{"compound": "Sn substituting for Al at the Σ5 (310)[001] symmetric tilt grain boundary in CsCl-type NiAl", "system": "substituting on the most compressed Al site, one solute atom per 0.78 nm²", "method": "r2SCAN", "remark": "not checked against measurements", "energy change on moving the solute from a substitutional site in bulk NiAl to the segregation site [eV]": 0.00}